Calculated properties

| Formula | Symmetry | Case | Method | Remark | Surface energy [J/m2] |
|---|---|---|---|---|---|
| Hf3As4 | I-43d | (321) slab | r2SCAN | - | 0.93 |
| W5Al3 | P4/mmm | (104) surface | r2SCAN | - | 2.38 |
| WTe5 | Cmcm | (011) slab | r2SCAN+rVV10 | - | 0.12 |
| TaW2B | Cmcm | (041) slab | r2SCAN | - | 3.96 |
| K6AlAs2 | Ibam | (100) slab | r2SCAN | - | 0.19 |
| CsFeAl2F9 | C2/c | (001) slab | r2SCAN | - | 0.57 |
| BaTiSi2O7 | P4bm | (001) slab | r2SCAN | may be polar | 1.09 |
| CdGaAlSiAs4 | I-4 | (102) slab | r2SCAN | - | 0.72 |
| ScMn2Co4Ga | P4/mmm | (112) slab | r2SCAN | - | 1.87 |
| PbBiAsS | R3m | (10-14) surface | r2SCAN+rVV10 | - | 0.48 |
| ordered BeSn0.5Ge0.5P2 | I-4 | (116) slab | r2SCAN | - | 1.13 |
| ScHfB4 | Pmma | (013) slab | r2SCAN | - | 3.10 |
| SiCF8 | P-43m | (210) slab | r2SCAN+rVV10 | - | 0.07 |
| Na4Li(CN2)2(N3) | I4/mmm | (100) surface | r2SCAN | - | 0.61 |
| Mn4FeTe5 | R-3m | (10-17) slab | r2SCAN | perhaps lowered by a distortion | 0.33 |
| Ti5Si3C | P63/mcm | (10-10) surface | r2SCAN | - | 2.14 |
| C40 NbSi2 | P6222 | (11-22) surface | PBEsol | - | 2.39 |
| TiW3 | Immm | (012) slab | r2SCAN | - | 3.51 |
| Ag6O8(SO4) | F-43m | (100) slab | r2SCAN | - | 0.61 |
| InSnGeAs | R3m | (01-18) slab | r2SCAN+rVV10 | - | 0.82 |
| ScMo2B4P | P-6m2 | (10-12) surface | r2SCAN | - | 2.26 |
| Ba4Bi2Te | I-42d | (001) slab | r2SCAN+rVV10 | may be polar | 0.64 |
| NF3 | I-43m | (321) surface | r2SCAN+rVV10 | - | 0.07 |
| Ca2Si | Fm-3m | (331) surface | r2SCAN | - | 0.71 |
| Zr2PTe2 | R-3m | (0001) slab | r2SCAN+D4 | - | 0.14 |
| Sc2HfB4N | R-3m | (01-15) surface | r2SCAN | - | 2.68 |
| ordered Hg0.5Zn0.5O | I-4m2 | (110) slab | r2SCAN+rVV10 | - | 0.49 |
| hollandite-type KIr4O8 | I4/m | (110) slab | PBEsol | - | 1.17 |
| Mo2SiAs | P-6m2 | (10-11) surface | PBEsol | - | 2.22 |
| V2Mo3 | R-3m | (01-12) slab | r2SCAN | - | 3.26 |
| MnBe2B2 | C2/m | (31-1) slab | r2SCAN | - | 1.59 |
| Li2MgGa | R-3m | (01-18) surface | r2SCAN | - | 0.72 |